{"formula": "O vacancy with added 2 H near the interface of orthorhombic Hf0.5Zr0.5O2(100) on amorphous SiO2", "case": "offset 0.3 Å from interface no. 1 toward the interior of the orthorhombic Hf0.5Zr0.5O2", "xc": "HISS", "remark": "one site in one model; a metastable level in HSE06; the same calculation in HSE06 missed its lab check", "Et − EV (0/-1, o-Hf0.5Zr0.5O2) [eV]": 5.97, "Et − EV (-1/-2, o-Hf0.5Zr0.5O2) [eV]": 5.61}